First-principles data

a-SiO₂ with a surface OH coverage of 4.1 per nm², ethanol adsorbed, 1.45 nm² periodic slab, gas held at 10 Pa / transition-state theory on optB88-vdW//r²SCAN+rVV10 (remark: not checked against measurements; one patch of a glass that a learned potential made; the slab has a lower form) / log10 of the equilibrium fractional coverage by the intact molecule at 250 °C, ignoring reactions -2.7